ωB97M-V//ωB97X-D3(BJ) gives the dipolar dissociation (DD) channel e⁻ + H3PO3 → [OH]⁻ + [HOPHO]⁺ + e⁻ (gas phase) (parent molecule: phosphonic acid) (remark: not checked against measurements) a minimum energy thermochemically required for the reaction at 0 K of 11.57 eV.
PBE0-D3(BJ)//ωB97X-D3(BJ) predicts that the gas-phase electron-impact dissociative ionization e + C2H5 → CH3⁺ + CH2 + 2e (parent molecule: ethyl radical) (remark: not checked against measurements) has a minimum energy thermochemically required for the reaction at 0 K of 14.25 eV.
B2GP-PLYP-D3(BJ)//ωB97X-D3(BJ) predicts that the gas-phase dissociative electron attachment e⁻ + Me2CO → CH3C(O)CH2⁻ + H (parent molecule: acetone) (remark: not checked against measurements) has a minimum energy thermochemically required for the reaction at 0 K of 2.34 eV.
r²SCAN-D4//ωB97X-D3(BJ) gives the gas-phase dissociative ionization e⁻ + Si(iPr)F2 → Si(iPr)F + F⁺ + 2 e⁻ (remark: not checked against measurements) a minimum energy thermochemically required for the reaction at 0 K of 23.03 eV.
B2GP-PLYP-D3(BJ)//ωB97X-D3(BJ) predicts that the gas-phase ion-pair formation e⁻ + HfCp2Br → HfCpBr⁺ + Cp⁻ + e⁻ (remark: not checked against measurements) has a minimum energy thermochemically required for the reaction at 0 K of 9.38 eV.
CCSD(T)//ωB97X-D3(BJ) predicts that dissociative electron attachment to gas-phase SnOI yielding O⁻ and SnI (remark: not checked against measurements) has a minimum energy thermochemically required for the reaction at 0 K of 1.93 eV.
r²SCAN-D4//ωB97X-D3(BJ) gives gas-phase negative ion formation via e⁻ + TiCl2Br2 → TiCl2Br⁻ + Br (remark: not checked against measurements) a minimum energy thermochemically required for the reaction at 0 K of 1.60 eV.
ωB97M-V//ωB97X-D3(BJ) predicts that the gas-phase dissociative ionization e⁻ + Ti(CH2SiMe3)Cl3 → TiCl3 + CH2SiMe3⁺ (rearranged) + 2 e⁻ (remark: not checked against measurements) has a minimum energy thermochemically required for the reaction at 0 K of 8.61 eV.